* additional Br atom in a-Ta₂N, in one cell, at the highest saddle of the easiest endless path, with nearby atoms Ta 2.47, Ta 2.51, Ta 2.52, Ta 2.56, Ta 2.58, Ta 2.76 Å away: DFT-r2SCAN (remark: a learned potential made the glass) Bader charge of Br -0.97 e, rough partial volume of Br 26.6 Å³, largest displacement of a host atom (one of Ta) 0.92 Å
* surface-hydroxylated m-HfO₂(-111) (2.3 OH_t and 2.3 OH_br per nm²), Br atom (bonded to Br; accepting an H bond from O) of intact adsorbed Br2, coverage = 0.76/nm2: r²SCAN on r²SCAN+rVV10 geometries Bader charge of Br (ground state) -0.19 e, Bader charge of Br (with the core hole, counting its charge) 0.29 e, adsorbate's gain of Bader electrons with the core hole (which overstates the charge transfer) 0.36
* pristine β-Si₃N₄(10-10), Br atom (bonded to H, and to Si of the surface) of intact adsorbed HBr, coverage = 0.76/nm2: r²SCAN on r²SCAN+rVV10 geometries (remark: at best metastable, as a reacted form is lower) Bader charge of Br (ground state) -0.17 e